ε-Fe2N-type W₂C (+1.6% uniaxial strain along [0001]) was studied in TPSS, where its electronic DOS in a window of about ±0.2 eV centered on the Fermi energy equals 0.597 states/eV per atom.

Within WC, orthorhombic CuCo₂Sn₂ intermetallic [Pmma] is found to have an electronic DOS in a window of about ±0.2 eV centered on the Fermi energy of 0.679 states/eV per atom, a degree of spin polarisation around EF of -16.23 % and a highest spin magnetic moment among all atomic sites of 0.310 μ_B.

Within vdW-DF2, Nb4Al [Fmmm] is found to have an electronic DOS in a window of about ±0.2 eV centered on the Fermi energy of 0.982 states/eV per atom.

Within vdW-DF, Sb [Im-3m] (at 1 GPa) is found to have an electronic DOS in a window of about ±0.2 eV centered on the Fermi energy of 0.694 states/eV per atom and a mean Fermi velocity ⟨vF⟩ of 12.95 10⁵ m/s.

Within DFT-r2SCAN, RuCu3Al3 [R3m] (-1% uniaxial strain along [11-20]) is found to have an electronic DOS in a window of about ±0.2 eV centered on the Fermi energy of 0.527 states/eV per atom, a strain-induced change in total energy of 0.348 meV per atom and an axial stress under uniaxial loading (tensile positive) of -1.016 GPa.

Within DFT (LDA), tetragonal ZrRhAl₅ intermetallic [P4/mmm] (-0.8% biaxial strain in the (100) plane) is found to have an electronic DOS in a window of about ±0.2 eV centered on the Fermi energy of 0.321 states/eV per atom, a strain-induced change in total energy of 2.002 meV per atom and an average in-plane normal stress (+ tensile, − compressive) of -2.398 GPa.

tetragonal indium gallium aluminum antimonide InGaAlSb₃ [I4mm] was studied in DFT-PBEsol, where its electronic DOS in a window of about ±0.2 eV centered on the Fermi energy equals 0.477 states/eV per atom.

Ti3Co4 [I4/mmm] was studied in DFT-PBEsol, where its electronic DOS in a window of about ±0.2 eV centered on the Fermi energy equals 1.203 states/eV per atom, its degree of spin polarisation around EF equals -39.79 %, its Voigt–Reuss–Hill shear modulus equals 67.01 GPa, its Young's modulus (Voigt–Reuss–Hill average) equals 177.7 GPa, its elastic stiffness c11 equals 232.3 GPa and its elastic stiffness c12 equals 149.6 GPa.